Relaxed structures from a DFT study of Cu on Al's site in Al4Sb3As (P-43m)

They can include metastable forms and reference structures, such as a clean host or a free molecule. Learned potentials proposed many of the starting structures, and made any amorphous part.

A periodic cell (Al47As12CuSb36, charge -1, atomic moments summing to 0.5 μB), relaxed in r2SCAN+rVV10:
96
Lattice="6.0351 12.0703 6.0351 6.0351 6.0351 -12.0703 -6.0351 12.0703 -6.0351" pbc="T T T"
Cu 1.388 19.488 -16.698
Sb 0.004 15.11 -15.098
Sb 3.021 24.129 -15.077
Al 1.491 16.699 -13.568
Sb 3.029 9.05 -12.075
As -0.003 12.072 -12.067
As 6.032 12.07 -12.062
Sb -3.013 15.09 -12.072
Sb 3.003 15.092 -12.079
As 0.01 18.108 -12.092
As 6.033 18.1 -12.07
Sb 3.024 21.127 -12.087
Al 4.605 10.604 -10.6
Al 1.434 13.524 -10.611
Al 7.488 13.506 -10.614
Al -1.434 16.661 -10.629
Al 4.583 16.652 -10.627
Al 7.476 19.547 -10.626
Al 1.453 19.558 -10.642
Al 4.584 22.69 -10.628
Sb 6.14 9.032 -9.151
Sb 3.045 6.038 -9.063
Sb 0.001 9.052 -9.051
Sb 3.009 12.068 -9.051
Sb 6.03 15.082 -9.053
Sb 3.011 18.106 -9.056
Sb 0.005 21.118 -9.055
Sb 6.034 21.124 -9.051
Sb 3.021 24.142 -9.051
Sb -3.028 12.067 -9.027
Sb -0.034 15.075 -9.02
Al 4.653 7.512 -7.547
Al 1.442 10.624 -7.472
Al 7.453 10.607 -7.499
Al 4.582 13.513 -7.479
Al 1.444 16.651 -7.483
Al 7.484 16.653 -7.488
Al 10.636 19.509 -7.464
Al 4.586 19.551 -7.483
Al 1.447 22.694 -7.48
Al 7.489 22.69 -7.475
Al 4.598 25.601 -7.493
Al -1.506 13.525 -7.412
Sb 3.039 9.04 -6.057
As 0.008 6.036 -6.036
Sb -3.023 9.068 -6.031
As -6.021 12.091 -6.023
As -0.011 12.065 -6.019
As 6.032 12.069 -6.028
Sb 3.015 15.084 -6.028
Sb 9.045 15.081 -6.033
As 0.005 18.102 -6.036
As 6.04 18.107 -6.034
Sb 3.019 21.125 -6.032
Sb -3.099 15.05 -5.914
Al 1.464 7.477 -4.589
Al 4.585 10.617 -4.59
Al 1.434 13.521 -4.578
Al 7.479 13.516 -4.586
Al -1.46 16.645 -4.6
Al 4.588 16.661 -4.588
Al 10.642 16.673 -4.637
Al 1.448 19.549 -4.588
Al 7.497 19.557 -4.586
Al 4.581 22.703 -4.574
Al -1.477 10.642 -4.546
Sb -3.063 12.163 -3.098
Sb -0.005 3.011 -3.002
Sb -3.018 6.039 -3.016
Sb 3.019 6.016 -3.007
Sb 0 9.05 -3.023
Sb 3.017 12.07 -3.018
Sb -0.011 15.089 -3.005
Sb 6.036 15.092 -3.015
Sb 3.022 18.108 -3.013
Sb 0.007 21.116 -3.022
Al -1.472 13.476 -1.473
Al 7.498 16.669 -1.456
Al -1.453 19.555 -1.454
Al 1.454 4.556 -1.406
Al -1.442 7.481 -1.441
Al 4.59 7.477 -1.448
Al 1.445 10.618 -1.446
Al 4.589 13.518 -1.444
Al 1.446 16.656 -1.448
Al 4.582 19.564 -1.436
Al 1.402 22.706 -1.422
Sb 3.018 9.047 0
As 6.039 12.073 0.008
Sb 3.02 15.09 0.007
As -0.001 18.107 -0.001
Al 1.446 19.561 1.447
Al 4.586 10.617 1.452
Al 7.489 13.524 1.462
Al 4.598 16.657 1.458
Sb 3.011 12.073 3.009

A periodic cell (Al23As6CuSb18, charge +1, net moment 1 μB), relaxed in HSE06 with forces of up to 0.15 eV/Å left:
48
Lattice="-6.0351 -6.0351 6.0351 -6.0351 6.0351 6.0351 -6.0351 0 -12.0703" pbc="T T T"
Sb -9.063 -0.066 -9.006
Al -7.518 1.426 -7.459
Al -10.67 -1.535 -7.41
Sb -9.082 3.057 -6.051
As -12.064 -0.004 -6.019
As -6.068 0.017 -6.015
Sb -9.007 -3.146 -5.931
Cu -10.742 -4.673 -4.695
Al -13.466 -1.529 -4.623
Al -7.467 -1.47 -4.554
Al -10.609 1.453 -4.576
Al -4.62 1.49 -4.584
Sb -3.07 -0.001 -3.057
Sb -11.99 -3.113 -2.995
Sb -15.042 -0.065 -3.019
Sb -9.041 -0.002 -3.021
Sb -12.086 3.056 -3.043
Al -13.474 1.405 -1.47
Al -7.483 1.47 -1.469
Al -10.691 4.688 -1.504
Al -10.57 -1.476 -1.446
Al -4.58 -1.439 -1.441
Sb -9.053 3.1 -0.082
Sb -9.026 -3.019 0.032
As -12.01 0.009 -0.028
As -6.04 0.011 -0.011
Al -13.539 -1.369 1.375
Al -1.466 -1.431 1.404
Al -10.581 1.489 1.42
Al -7.492 4.603 1.437
Al -7.455 -1.44 1.461
Al -4.596 1.426 1.475
Sb -6.034 -3.06 3.023
Sb -12.12 -2.942 3.002
Sb -9.039 0.012 3.005
Sb -15.098 0.213 2.959
Sb -12.028 3.017 3.021
Sb -6.054 3.015 2.997
Al -7.535 -4.621 4.542
Al -10.611 -1.441 4.585
Al -13.457 1.496 4.631
Al -7.483 1.452 4.586
Al -4.639 4.604 4.572
As -6.085 -6.013 5.986
Sb -9.061 -3.049 6.026
As -12.05 -0.003 6.045
Sb -9.06 3.009 6.032
Al -10.58 1.43 7.49

A periodic cell (Al23As6CuSb18, net moment 2 μB), relaxed in HSE06:
48
Lattice="-6.0351 -6.0351 6.0351 -6.0351 6.0351 6.0351 -6.0351 0 -12.0703" pbc="T T T"
Sb -9.036 -0.038 -9.033
Al -7.457 1.449 -7.507
Al -10.636 -1.479 -7.439
Sb -9.045 3.033 -6.059
As -12.064 0.015 -6.026
As -6.039 0.015 -6.032
Sb -9.082 -3.054 -5.923
Cu -10.712 -4.673 -4.675
Al -13.474 -1.481 -4.598
Al -7.475 -1.444 -4.574
Al -10.609 1.469 -4.575
Al -4.596 1.477 -4.587
Sb -11.954 -3.05 -3.049
Sb -15.063 -0.039 -2.999
Sb -9.038 0.015 -3.01
Sb -3.043 0.004 -3.037
Sb -12.096 3.032 -3.011
Al -10.645 4.632 -1.481
Al -10.595 -1.443 -1.44
Al -4.58 -1.448 -1.446
Al -13.535 1.445 -1.415
Al -7.475 1.468 -1.447
Sb -9.032 -3.011 0.014
As -12.054 0.01 0
As -6.03 0.004 0
Sb -9.054 3.055 -0.031
Al -13.545 -1.403 1.43
Al -10.606 1.472 1.443
Al -7.488 4.594 1.446
Al -7.461 -1.451 1.464
Al -4.573 1.432 1.463
Sb -12.089 -2.976 3.016
Sb -6.031 -3.043 3.036
Sb -9.045 0.004 3.012
Sb -15.124 0.12 2.981
Sb -12.058 3.02 3.024
Sb -6.042 3.004 2.994
Al -7.489 -4.634 4.584
Al -10.607 -1.448 4.595
Al -13.502 1.454 4.6
Al -7.484 1.454 4.583
Al -4.627 4.578 4.583
Sb -9.038 -3.037 6.033
As -12.059 -0.001 6.044
Sb -9.069 2.997 6.033
As -6.05 6.019 6.019
Al -7.487 4.578 7.443
Al -10.6 1.431 7.501

A periodic cell (Al23As6CuSb18, charge -2), relaxed in HSE06 with forces of up to 0.12 eV/Å left:
48
Lattice="-6.0351 -6.0351 6.0351 -6.0351 6.0351 6.0351 -6.0351 0 -12.0703" pbc="T T T"
Sb -9.024 0.006 -9.06
Al -10.549 -1.463 -7.458
Al -7.446 1.522 -7.524
As -6.032 0.012 -6.059
As -12.038 -6.01 -6.012
As -12.059 -0.008 -6.03
Sb -9.05 3.029 -6.036
Sb -9.12 -3.065 -5.949
Cu -10.653 -4.621 -4.617
Al -7.508 -1.46 -4.648
Al -4.584 1.449 -4.609
Al -10.615 1.464 -4.583
Al -13.482 -1.466 -4.519
Sb -11.977 -3.065 -3.081
Sb -6.062 -3.012 -3.017
Sb -15.082 0.005 -2.994
Sb -9.053 -0.014 -3.018
Sb -3.017 0.006 -3.029
Sb -12.07 3.028 -3.019
Al -10.681 -1.457 -1.467
Al -4.582 -1.465 -1.464
Al -7.489 1.444 -1.458
Al -10.575 4.618 -1.488
Al -13.555 1.522 -1.41
Sb -9.05 -3.005 -0.017
As -12.093 0.012 0.011
As -6.028 -0.004 -0.003
Sb -9.062 3.007 0.001
Al -4.56 1.442 1.444
Al -7.481 -1.464 1.454
Al -13.562 -1.414 1.501
Al -10.642 1.451 1.457
Al -7.484 4.566 1.451
Sb -12.065 -3.021 3.013
Sb -6.025 -3.01 3.038
Sb -9.056 -0.001 3.02
Sb -15.149 0.077 2.964
Sb -6.02 3.002 3.013
Al -7.45 -4.632 4.608
Al -10.611 -1.468 4.599
Al -13.553 1.399 4.56
Al -7.474 1.442 4.595
Al -4.62 4.609 4.613
Sb -9.02 -3.017 6.041
As -12.068 -0.004 6.042
Sb -9.058 3.006 6.042
Al -7.45 4.608 7.439
Al -10.619 1.44 7.507

A periodic cell (Al23As6CuSb18, charge -1, net moment 1 μB), relaxed in HSE06:
48
Lattice="-6.0351 -6.0351 6.0351 -6.0351 6.0351 6.0351 -6.0351 0 -12.0703" pbc="T T T"
Sb -9.041 -0.03 -9.02
Al -7.488 1.507 -7.494
Al -10.586 -1.514 -7.414
As -12.067 -6.024 -6.036
As -12.063 -0.026 -6.011
As -6.051 0.025 -6.046
Sb -9.077 3.041 -6.034
Sb -9.038 -3.124 -5.933
Cu -10.693 -4.613 -4.639
Al -7.482 -1.462 -4.612
Al -10.614 1.455 -4.579
Al -4.591 1.466 -4.602
Al -13.482 -1.5 -4.524
Sb -11.993 -3.095 -3.03
Sb -6.024 -3.002 -3.014
Sb -15.078 -0.014 -3.001
Sb -9.051 -0.019 -3.02
Sb -3.032 0.008 -3.035
Sb -12.073 3.041 -3.038
Al -10.65 -1.474 -1.464
Al -7.49 1.454 -1.465
Al -10.633 4.667 -1.511
Al -4.572 -1.451 -1.448
Al -13.511 1.477 -1.447
Sb -9.038 -3.003 -0.001
As -12.052 0.016 -0.011
As -6.034 0.004 -0.005
Sb -9.063 3.06 -0.045
Al -13.541 -1.401 1.433
Al -1.441 -1.427 1.406
Al -10.616 1.476 1.436
Al -7.487 4.582 1.446
Al -7.469 -1.454 1.463
Al -4.568 1.426 1.462
Sb -15.098 0.132 2.946
Sb -12.085 -2.992 3.004
Sb -6.032 -3.027 3.045
Sb -9.049 0.012 3.013
Sb -6.034 3.001 3.003
Al -7.48 -4.629 4.598
Al -10.608 -1.459 4.594
Al -7.468 1.438 4.6
Al -13.506 1.454 4.587
Al -4.635 4.604 4.594
Sb -9.035 -3.028 6.046
As -12.061 0 6.041
Sb -9.056 3.002 6.043
Al -10.611 1.442 7.507

A periodic cell (Al23As6CuSb18, charge +2), relaxed in HSE06:
48
Lattice="-6.0351 -6.0351 6.0351 -6.0351 6.0351 6.0351 -6.0351 0 -12.0703" pbc="T T T"
Sb -9.039 -0.063 -8.996
Al -7.475 1.409 -7.462
Sb -9.05 3.059 -6.051
As -12.056 0.044 -6.012
As -6.039 0.036 -5.996
Sb -9.019 -3.061 -5.914
Cu -10.775 -4.691 -4.72
Al -10.59 1.473 -4.552
Al -4.604 1.514 -4.559
Al -7.437 -1.432 -4.512
Sb -11.96 -3.036 -2.993
Sb -15.029 -0.066 -2.984
Sb -9.018 0.03 -2.995
Sb -3.067 0.005 -3.042
Sb -12.09 3.057 -3.004
Al -10.689 4.674 -1.467
Al -10.527 -1.434 -1.405
Al -4.574 -1.422 -1.418
Al -13.48 1.398 -1.417
Al -7.458 1.487 -1.435
Sb -9.034 3.108 -0.058
As -12 0.026 0.007
As -6.027 0.015 0.014
As -0.046 -0.012 -0.034
Sb -9.007 -3.013 0.053
Al -13.52 -1.373 1.384
Al -10.559 1.503 1.446
Al -7.437 -1.437 1.484
Al -4.587 1.432 1.493
Al -7.484 4.624 1.45
Sb -6.023 -3.074 3.044
Sb -12.107 -2.924 3.034
Sb -9.025 0.012 3.02
Sb -15.123 0.219 2.967
Sb -12.014 3.019 3.04
Sb -6.055 3.019 2.995
Al -7.524 -4.637 4.565
Al -10.595 -1.425 4.603
Al -13.456 1.499 4.639
Al -7.485 1.471 4.584
Al -4.63 4.575 4.577
Al -4.668 -1.499 4.667
Sb -9.046 -3.051 6.041
Sb -9.068 3.001 6.039
As -12.046 0.004 6.055
Al -7.416 -1.493 7.414
Al -10.573 1.42 7.498
Al -7.504 4.572 7.456

A periodic cell (Al23As6CuSb18, charge +4), relaxed in HSE06 with forces of up to 0.12 eV/Å left:
48
Lattice="-6.0351 -6.0351 6.0351 -6.0351 6.0351 6.0351 -6.0351 0 -12.0703" pbc="T T T"
Sb -9.049 -0.084 -9.003
Al -7.482 1.391 -7.489
Sb -9.054 3.026 -6.074
As -12.057 0.03 -6.022
As -6.045 0.024 -6.003
Sb -9.039 -3.121 -5.905
Cu -10.713 -4.766 -4.729
Al -10.592 1.464 -4.558
Al -4.627 1.506 -4.578
Al -7.446 -1.439 -4.54
Sb -11.941 -3.127 -3.085
Sb -3.076 -0.007 -3.056
Sb -15.031 -0.078 -3.007
Sb -9.009 0.011 -3.009
Sb -12.085 3.036 -2.999
Al -10.522 -1.467 -1.463
Al -10.696 4.686 -1.467
Al -4.577 -1.424 -1.426
Al -13.48 1.374 -1.445
Al -7.448 1.462 -1.442
Sb -9.021 3.086 -0.064
Sb -9.011 -3.067 0.019
As -11.991 -0.016 -0.041
As -6.027 -0.008 -0.006
As -0.077 -0.025 -0.046
Al -13.503 -1.382 1.343
Al -7.441 -1.435 1.443
Al -10.572 1.468 1.39
Al -7.468 4.644 1.445
Al -4.599 1.404 1.481
Sb -6.02 -3.098 3.009
Sb -12.11 -2.945 3.028
Sb -9.021 -0.004 2.989
Sb -15.092 0.181 2.961
Sb -12.006 2.978 3.01
Sb -6.063 2.993 2.99
Al -7.52 -4.608 4.561
Al -10.597 -1.409 4.584
Al -13.412 1.463 4.646
Al -7.482 1.451 4.577
Al -4.622 4.604 4.572
Al -4.68 -1.499 4.653
Sb -9.076 -3.075 6.028
Sb -9.063 2.975 6.014
As -12.023 -0.019 6.054
Al -7.414 -1.493 7.396
Al -10.568 1.408 7.478
Al -7.518 4.566 7.463

A periodic cell (Al23As6CuSb18), relaxed in HSE06 with forces of up to 0.10 eV/Å left:
48
Lattice="-6.0351 -6.0351 6.0351 -6.0351 6.0351 6.0351 -6.0351 0 -12.0703" pbc="T T T"
Sb -9.067 -0.055 -8.998
Al -10.616 -1.565 -7.398
Al -7.55 1.469 -7.442
Sb -8.979 -3.213 -5.959
As -12.055 -0.047 -6.006
As -6.089 0.017 -6.02
Sb -9.111 3.07 -6.029
Cu -10.722 -4.635 -4.676
Al -13.457 -1.564 -4.562
Al -7.484 -1.504 -4.586
Al -10.614 1.442 -4.579
Al -4.627 1.483 -4.594
Sb -3.064 0.006 -3.056
Sb -12.064 3.068 -3.069
Sb -12.008 -3.182 -2.969
Sb -15.041 -0.054 -3.028
Sb -9.051 -0.031 -3.029
Al -10.607 -1.509 -1.465
Al -13.454 1.435 -1.509
Al -7.497 1.462 -1.483
Al -10.682 4.712 -1.52
Al -4.571 -1.441 -1.442
Sb -9.064 3.1 -0.089
Sb -9.03 -3.006 0.035
As -12.017 0.009 -0.045
As -6.041 0.018 -0.015
Al -1.452 -1.397 1.4
Al -13.556 -1.347 1.385
Al -10.592 1.486 1.412
Al -7.497 4.594 1.437
Al -7.456 -1.437 1.468
Al -4.588 1.423 1.475
Sb -6.028 -3.045 3.025
Sb -12.124 -2.943 2.992
Sb -9.043 0.02 3.007
Sb -15.099 0.231 2.961
Sb -12.027 3.025 3.022
Sb -6.052 3.014 3.006
Al -7.526 -4.612 4.545
Al -10.611 -1.447 4.584
Al -7.468 1.433 4.604
Al -13.463 1.504 4.629
As -6.068 -5.982 5.991
Sb -9.058 -3.044 6.031
As -12.054 0.001 6.043
Sb -9.044 3.014 6.039
Al -10.58 1.434 7.497
Al -10.68 -1.406 10.61

A periodic cell (Al23As6CuSb18, charge +1, net moment 1 μB), relaxed in DD-RSH-CAM:
48
Lattice="-6.0351 -6.0351 6.0351 -6.0351 6.0351 6.0351 -6.0351 0 -12.0703" pbc="T T T"
Sb -9.06 -0.071 -9.01
Al -7.52 1.423 -7.466
Al -10.671 -1.531 -7.405
Sb -9.084 3.054 -6.054
As -12.064 -0.002 -6.016
As -6.064 0.026 -6.021
Sb -8.983 -3.116 -5.941
Cu -10.758 -4.682 -4.708
Al -13.474 -1.516 -4.623
Al -7.452 -1.456 -4.551
Al -10.609 1.454 -4.575
Al -4.617 1.496 -4.592
Sb -3.072 0.005 -3.062
Sb -12.018 -3.071 -2.976
Sb -15.049 -0.062 -3.005
Sb -9.039 0.001 -3.023
Sb -12.087 3.053 -3.042
Al -13.471 1.402 -1.463
Al -7.481 1.471 -1.467
Al -10.695 4.692 -1.51
Al -10.562 -1.465 -1.439
Al -4.573 -1.434 -1.438
As -0.071 -0.014 -0.06
Sb -9.057 3.102 -0.085
Sb -9.015 -3.012 0.035
As -12.007 0.011 -0.023
As -6.039 0.012 -0.012
Al -13.534 -1.375 1.369
Al -1.473 -1.448 1.397
Al -10.585 1.494 1.422
Al -7.496 4.608 1.433
Al -7.446 -1.439 1.47
Al -4.593 1.418 1.472
Sb -6.032 -3.067 3.034
Sb -12.114 -2.943 3.003
Sb -9.042 0.013 3.002
Sb -15.078 0.19 2.962
Sb -12.023 3.025 3.029
Sb -6.061 3.006 2.985
Al -7.533 -4.637 4.548
Al -10.61 -1.437 4.588
Al -7.482 1.446 4.584
Al -13.455 1.494 4.629
Al -4.653 4.59 4.567
Sb -9.058 -3.052 6.024
As -12.051 0.001 6.046
Sb -9.066 2.994 6.03
Al -10.583 1.423 7.497

A periodic cell (Al23As6CuSb18, net moment 2 μB), relaxed in DD-RSH-CAM with forces of up to 0.12 eV/Å left:
48
Lattice="-6.0351 -6.0351 6.0351 -6.0351 6.0351 6.0351 -6.0351 0 -12.0703" pbc="T T T"
Sb -9.034 -0.04 -9.035
Al -7.458 1.449 -7.504
Al -10.639 -1.476 -7.44
Sb -9.048 3.035 -6.06
As -12.065 0.017 -6.027
As -6.037 0.017 -6.033
Sb -9.071 -3.043 -5.93
Cu -10.714 -4.673 -4.676
Al -13.475 -1.478 -4.6
Al -7.47 -1.439 -4.574
Al -10.609 1.469 -4.575
Al -4.598 1.479 -4.589
Sb -11.962 -3.038 -3.037
Sb -15.064 -0.041 -2.996
Sb -9.038 0.015 -3.01
Sb -3.047 0.004 -3.041
Sb -12.098 3.034 -3.013
Al -10.646 4.631 -1.479
Al -10.595 -1.438 -1.434
Al -4.58 -1.447 -1.446
Al -13.532 1.445 -1.416
Al -7.474 1.466 -1.446
Sb -9.03 -3.01 0.014
As -12.054 0.013 0.004
As -6.03 0.003 -0.001
Sb -9.053 3.055 -0.03
Al -13.543 -1.404 1.429
Al -10.606 1.473 1.444
Al -7.488 4.594 1.446
Al -7.459 -1.45 1.463
Al -4.572 1.43 1.46
Sb -12.088 -2.976 3.017
Sb -6.034 -3.045 3.038
Sb -9.045 0.004 3.012
Sb -15.113 0.114 2.992
Sb -12.058 3.02 3.025
Sb -6.043 2.999 2.989
Al -7.491 -4.641 4.582
Al -10.606 -1.447 4.597
Al -13.496 1.453 4.606
Al -7.484 1.454 4.583
Al -4.635 4.575 4.58
Sb -9.037 -3.039 6.031
As -12.056 -0.004 6.048
Sb -9.074 2.993 6.032
As -6.057 6.012 6.012
Al -7.49 4.575 7.435
Al -10.602 1.428 7.503

A periodic cell (Al23As6CuSb18, charge -2), relaxed in DD-RSH-CAM with forces of up to 0.19 eV/Å left:
48
Lattice="-6.0351 -6.0351 6.0351 -6.0351 6.0351 6.0351 -6.0351 0 -12.0703" pbc="T T T"
Sb -9.023 0.007 -9.061
Al -10.548 -1.459 -7.459
Al -7.446 1.524 -7.523
As -6.029 0.015 -6.062
As -12.051 -6.024 -6.026
Sb -9.112 -3.055 -5.95
As -12.059 -0.009 -6.03
Sb -9.05 3.029 -6.034
Cu -10.658 -4.628 -4.623
Al -7.502 -1.454 -4.649
Al -10.615 1.462 -4.583
Al -4.584 1.45 -4.611
Al -13.483 -1.463 -4.519
Sb -11.977 -3.055 -3.073
Sb -6.064 -3.011 -3.016
Sb -15.082 0.006 -2.992
Sb -9.053 -0.014 -3.018
Sb -3.021 0.004 -3.032
Sb -12.069 3.028 -3.02
Al -10.682 -1.45 -1.461
Al -4.583 -1.464 -1.463
Al -7.488 1.443 -1.458
Al -10.573 4.615 -1.484
Al -13.553 1.525 -1.41
Sb -9.049 -3.004 -0.019
As -12.095 0.015 0.015
As -6.029 -0.004 -0.004
Sb -9.061 3.005 0.003
Al -4.559 1.442 1.441
Al -7.48 -1.462 1.453
Al -13.559 -1.416 1.503
Al -10.643 1.452 1.459
Al -7.483 4.566 1.45
Sb -12.063 -3.023 3.013
Sb -6.027 -3.008 3.039
Sb -9.055 -0.001 3.02
Sb -15.14 0.074 2.973
Sb -6.022 2.998 3.009
Al -7.456 -4.634 4.602
Al -10.611 -1.467 4.599
Al -13.547 1.398 4.566
Al -7.473 1.44 4.595
Al -4.622 4.602 4.607
Sb -9.019 -3.016 6.04
As -12.065 -0.006 6.045
Sb -9.062 3.003 6.04
Al -7.455 4.602 7.437
Al -10.62 1.44 7.509

A periodic cell (Al23As6CuSb18, charge -1, net moment 1 μB), relaxed in DD-RSH-CAM with forces of up to 0.10 eV/Å left:
48
Lattice="-6.0351 -6.0351 6.0351 -6.0351 6.0351 6.0351 -6.0351 0 -12.0703" pbc="T T T"
Sb -9.039 -0.03 -9.02
Al -7.49 1.509 -7.491
Al -10.587 -1.511 -7.413
As -12.064 -0.027 -6.01
As -6.05 0.03 -6.048
Sb -9.081 3.042 -6.034
Sb -9.026 -3.115 -5.937
Cu -10.693 -4.62 -4.643
Al -7.476 -1.456 -4.613
Al -10.616 1.453 -4.58
Al -4.592 1.468 -4.604
Al -13.481 -1.498 -4.522
Sb -11.994 -3.088 -3.021
Sb -6.024 -3 -3.013
Sb -15.079 -0.014 -3
Sb -9.051 -0.02 -3.019
Sb -3.037 0.008 -3.039
Sb -12.073 3.042 -3.04
Al -10.652 -1.47 -1.459
Al -7.489 1.453 -1.464
Al -10.636 4.666 -1.509
Al -4.573 -1.45 -1.446
Al -13.507 1.477 -1.448
Sb -9.038 -3.002 -0.001
As -12.052 0.02 -0.008
As -6.035 0.004 -0.005
As -0.008 0.001 -0.011
Sb -9.062 3.06 -0.046
Al -13.539 -1.402 1.431
Al -1.445 -1.431 1.402
Al -10.617 1.477 1.437
Al -7.487 4.583 1.446
Al -7.468 -1.453 1.462
Al -4.567 1.424 1.459
Sb -12.085 -2.991 3.005
Sb -6.034 -3.026 3.047
Sb -9.049 0.012 3.013
Sb -15.087 0.126 2.959
Sb -6.035 2.997 2.999
Al -7.484 -4.632 4.594
Al -10.608 -1.458 4.595
Al -7.468 1.437 4.601
Al -13.5 1.455 4.594
Al -4.64 4.6 4.59
Sb -9.033 -3.027 6.045
As -12.059 -0.002 6.044
Sb -9.06 2.997 6.041
Al -10.613 1.442 7.509

A periodic cell (Al23As6CuSb18, charge +2), relaxed in DD-RSH-CAM with forces of up to 0.25 eV/Å left:
48
Lattice="-6.0351 -6.0351 6.0351 -6.0351 6.0351 6.0351 -6.0351 0 -12.0703" pbc="T T T"
Sb -9.04 -0.063 -8.98
Al -7.497 1.418 -7.423
Sb -8.964 -3.07 -5.963
As -12.051 0.03 -6.004
As -6.033 0.041 -5.991
Sb -9.069 3.077 -6.031
Cu -10.788 -4.624 -4.721
Al -13.45 -1.503 -4.651
Al -10.593 1.469 -4.555
Al -4.609 1.516 -4.565
Al -7.43 -1.43 -4.534
Sb -3.076 0.002 -3.061
Sb -15.011 -0.069 -2.979
Sb -9.031 0.005 -3.005
Sb -12.075 3.07 -3.02
Sb -12.006 -3.041 -2.933
Al -10.681 4.695 -1.473
Al -10.551 -1.43 -1.394
Al -4.576 -1.423 -1.422
Al -13.436 1.398 -1.433
Al -7.469 1.482 -1.449
As -0.079 -0.002 -0.071
Sb -9.04 3.102 -0.065
Sb -9.006 -3.022 0.043
As -11.987 0.031 0.023
As -6.032 0.007 0.006
Al -13.517 -1.358 1.397
Al -1.461 -1.433 1.415
Al -7.486 4.614 1.446
Al -7.439 -1.432 1.48
Al -4.591 1.432 1.483
Al -10.554 1.502 1.45
Sb -6.025 -3.075 3.039
Sb -12.111 -2.929 3.025
Sb -9.02 0.016 3.027
Sb -15.112 0.208 2.973
Sb -12.023 3.009 3.041
Sb -6.047 3.011 3.005
Al -7.542 -4.643 4.538
Al -10.592 -1.441 4.6
Al -7.475 1.462 4.602
Al -4.636 4.604 4.589
Al -4.672 -1.509 4.665
Al -13.442 1.485 4.653
Sb -9.036 -3.057 6.04
As -12.032 -0.016 6.063
Sb -9.064 2.997 6.052
Al -10.572 1.414 7.504

A periodic cell (Al23As6CuSb18, charge +4), relaxed in DD-RSH-CAM:
48
Lattice="-6.0351 -6.0351 6.0351 -6.0351 6.0351 6.0351 -6.0351 0 -12.0703" pbc="T T T"
Sb -9.049 -0.085 -9
Al -7.482 1.391 -7.488
Sb -9.056 3.024 -6.073
As -12.057 0.029 -6.021
As -6.038 0.03 -6.01
Sb -9.008 -3.094 -5.926
Cu -10.73 -4.777 -4.746
Al -10.59 1.461 -4.561
Al -4.625 1.515 -4.585
Al -7.433 -1.426 -4.541
Sb -11.965 -3.095 -3.051
Sb -3.079 -0.006 -3.062
Sb -15.029 -0.082 -3
Sb -9.006 0.013 -3.006
Sb -12.084 3.03 -3.005
Al -10.52 -1.458 -1.451
Al -10.7 4.686 -1.477
Al -4.576 -1.421 -1.421
Al -13.477 1.373 -1.441
Al -7.446 1.465 -1.44
Sb -9.026 3.088 -0.068
Sb -9.002 -3.058 0.021
As -11.991 -0.01 -0.035
As -6.028 -0.008 -0.002
Al -13.508 -1.381 1.339
Al -7.436 -1.436 1.45
Al -10.574 1.475 1.395
Al -7.47 4.642 1.44
Al -4.597 1.401 1.473
Sb -6.014 -3.099 3.016
Sb -12.113 -2.941 3.024
Sb -9.023 -0.002 2.99
Sb -15.072 0.164 2.978
Sb -12.007 2.987 3.016
Sb -6.064 2.985 2.978
Al -7.518 -4.612 4.561
Al -10.599 -1.414 4.585
Al -7.477 1.45 4.581
Al -4.63 4.593 4.568
Al -4.68 -1.499 4.658
Al -13.411 1.462 4.65
Sb -9.071 -3.074 6.029
Sb -9.07 2.967 6.018
As -6.144 5.971 5.959
As -12.021 -0.022 6.056
Al -7.412 -1.493 7.395
Al -10.571 1.399 7.483
Al -7.521 4.561 7.461

A periodic cell (Al23As6CuSb18), relaxed in DD-RSH-CAM with forces of up to 0.17 eV/Å left:
48
Lattice="-6.0351 -6.0351 6.0351 -6.0351 6.0351 6.0351 -6.0351 0 -12.0703" pbc="T T T"
Sb -9.065 -0.056 -8.999
Al -10.615 -1.564 -7.396
Al -7.553 1.469 -7.437
Sb -8.965 -3.204 -5.964
As -12.056 -0.047 -6.006
As -6.087 0.021 -6.021
Sb -9.116 3.072 -6.028
Cu -10.727 -4.637 -4.682
Al -13.455 -1.565 -4.561
Al -7.478 -1.499 -4.588
Al -10.615 1.438 -4.579
Al -4.628 1.486 -4.596
Sb -3.069 0.006 -3.06
Sb -12.063 3.069 -3.072
Sb -12.011 -3.174 -2.956
Sb -15.042 -0.056 -3.026
Sb -9.05 -0.032 -3.029
Al -10.607 -1.504 -1.459
Al -13.448 1.435 -1.511
Al -7.496 1.462 -1.483
Al -10.683 4.713 -1.518
Al -4.573 -1.44 -1.441
Sb -9.062 3.1 -0.089
Sb -9.028 -3.006 0.036
As -12.016 0.012 -0.042
As -6.041 0.018 -0.015
Al -1.455 -1.401 1.394
Al -13.556 -1.345 1.384
Al -10.593 1.488 1.413
Al -7.496 4.596 1.437
Al -7.454 -1.435 1.468
Al -4.587 1.42 1.472
Sb -6.03 -3.045 3.027
Sb -12.125 -2.941 2.994
Sb -9.043 0.021 3.007
Sb -15.092 0.227 2.971
Sb -12.027 3.026 3.023
Sb -6.053 3.008 3.001
Al -7.529 -4.618 4.541
Al -10.611 -1.446 4.586
Al -7.468 1.433 4.604
Al -13.459 1.502 4.634
Al -4.652 4.625 4.57
As -6.078 -5.992 5.982
Sb -9.056 -3.044 6.029
As -12.052 -0.001 6.045
Sb -9.049 3.01 6.039
Al -10.583 1.433 7.5
